Mo(CH$_{3}$)Cl(ads) → MoCl(ads) + CH$_{3}$(ads) on Mo(110) by RPBE//rev-vdW-DF2 (remark: this method puts whole depositions too far uphill) → reaction energy for separately adsorbed reactants and products 0.17 eV
amorphous SiO$_{2}$ surface with an OH density of 4.1 nm⁻², reaction [C2F3O2]* + Ru(EtCp)2 → EtCp* + [C2F3O2]Ru(EtCp) (Ru(EtCp)2 = bis(ethylcyclopentadienyl)ruthenium) at a full inhibitor layer of CF3COOH (bound by CF3COOH + OH* → C2O2F3* + H2O; 3.4 per nm²), 1.45 nm² cell, gas at 10 Pa by transition-state theory on r2SCAN+rVV10 (remark: not checked against measurements; from a constrained structure, not a true saddle; one patch of a glass that a learned potential made; the slab has a lower form; with estimated vibrations) → log10 of the reverse rate constant in s⁻¹ at 250 °C 6.5, log10 of the probability of reaction per gas-surface collision at 250 °C -33.4